First-principles data

compound & symmetry & system & functional & average distance from each atom to its closest neighbor [Å] & slab thickness d between the centres of the outermost atoms [Å] & shortest nearest-neighbor distance [Å] \\
\hline
YSc$_{2}$InN$_{4}$ & I4/mmm & (100) surface plane, 7.0 Å thin film & DFT (PBEsol) & 2.250 & 4.719 & 2.195 \\
LaNiSi & I41md & (110) surface, 4.4 Å film & DFT (PBE) & 2.420 & 3.108 & 2.241 \\
CaZn$_{3}$Se$_{4}$ & Amm2 & (010) surface plane, 10.1 Å thin film & DFT (PBE) & 2.422 & 9.299 & 2.344 \\
Sc$_{2}$InAl$_{3}$N$_{6}$ & P31m & (10-10) surface plane, 9.8 Å thin film & DFT (PBEsol) & 1.916 & 8.533 & 1.819 \\
TaWSi$_{4}$ & Cmmm & (010) surface plane, 15.9 Å thin film & DFT (PBEsol) & 2.575 & 14.32 & 2.525 \\
CoCu2 & C2/m & (100) surface, 18.4 Å film & DFT (PBEsol) & 2.448 & 16.40 & 2.374 \\
rutile-type rhodium dioxide & - & (001) surface plane, 4.6 Å thin film & DFT (PBEsol) & 1.885 & 3.121 & 1.867 \\
AgAl & R-3m & (11-20) surface plane, 8.9 Å thin film & DFT (PBE) & 2.753 & 7.383 & 2.695 \\
phenacite-type germanium nitride & - & (0001) surface plane, 4.7 Å thin film & DFT (PBE) & 1.815 & 3.851 & 1.762 \\
InAlNSb & P3m1 & (11-20) surface plane, 3.9 Å thin film & DFT (PBEsol) & 2.065 & 3.288 & 1.785 \\
Mn$_{2}$IrGe & F-43m & (110) surface plane, 4.1 Å thin film & DFT (PBEsol) & 2.541 & 2.852 & 2.522 \\
Ga$_{4}$AlAs$_{5}$ & Cm & (11-20) surface plane, 6.0 Å thin film & r2SCAN meta-GGA & 2.439 & 4.478 & 2.420 \\
Rh & Fm-3m & (001) surface, 11.5 Å film & DFT (PBE) & 2.669 & 9.420 & 2.650 \\
aluminum nitride & Fm-3m & (001) surface plane, 10.1 Å thin film & DFT (PBEsol) & 2.017 & 8.200 & 2.003 \\
MgPb & Pmma & (100) surface plane, 10.7 Å thin film & DFT (PBEsol) & 3.142 & 7.862 & 3.123 \\
rhombohedral bismuth & - & (0001) surface plane, 11.6 Å thin film & DFT (PBEsol) & 3.067 & 9.463 & 3.065 \\